First-principles data

r2SCAN+U+rVV10 run on NaAgMnI4 (I-4) finished: magnitude of the spin contribution to the manganese magnetic moment in the presence of SOC = 4.52 Bohr magnetons, total spin mag. moment incl. SO coupling = 5.00 μB per formula unit
r²SCAN run on hexagonal Co1 Ga1 Th1 (P-62m) finished: colour parameter L* = 79, redness (a*) = 2, b* coordinate in CIELAB colour space = -1, C* = 2